DFT results

With HISS, we obtain for ordered In0.25Ga0.75Se (Pm-3m, no. 221) (remark: doubtful) a mixing energy relative to InSe and GaSe in the Fm-3m structure of 11.21 meV atom⁻¹.
Calculations on ordered In0.5Ga0.5Se (P4/mmm, no. 123) with DFT-r2SCAN (remark: doubtful) yield a mixing energy relative to InSe and GaSe in the Fm-3m structure of 12.79 meV atom⁻¹.